[DFT-r2SCAN] Cr6RhIr5 (Immm): N_3d(EF) of Cr in states/(eV·Cr atom) = 1.17, N_4d(EF) of Rh in states/(eV·Rh atom) = 0.73, N_5d(EF) of Ir in states/(eV·Ir atom) = 0.86
[DFT-r2SCAN] Nb3 Pd1 (Cmmm): N_4d(EF) of Nb in states/(eV·Nb atom) = 0.81, N_4d(EF) of Pd in states/(eV·Pd atom) = 0.26